Pb2SrCl6 (I4/mmm) by PET-OMAD-S (machine-learned potential) => lowest optical phonon at the zone centre (negative if imaginary) -125.9 cm⁻¹
Sr2FeSb2O6 (I4/mmm) by PBE+U => volume 15.1 Å³/atom